compound  method  remark  result
S_i within the layer of freestanding monolayer WS2 (2H phase) under a biaxial tensile strain of 2%  r2SCAN+rVV10  the same atoms are lower as another defect; not checked against measurements  formation energy in the 0 charge state from α-S 5.73 eV; neutral-state formation energy at the W-rich chemical potential limit 6.98 eV; neutral-state formation energy at the S-rich chemical potential limit 5.73 eV
F adatom defect in free-standing monolayer MoS2 (2H phase)  rev-vdW-DF2  not checked against measurements  E^f[D^0] with F2(g) as the reservoir -0.55 eV
Zr on W's site beside a vacancy of Se in free-standing monolayer 2H-WSe2  rev-vdW-DF2  not checked against measurements  formation energy when neutral (from hcp Zr, bcc W and solid Se) 1.57 eV
substitutional defect In_Te in an unsupported 2H-MoTe2 sheet one monolayer thick  rev-vdW-DF2  a lower bound, as the guest's own compounds aren't counted; not checked against measurements  E_form (neutral, Mo-rich, solid In reservoir) 2.22 eV; E_form (neutral, Te-rich, solid In reservoir) 2.49 eV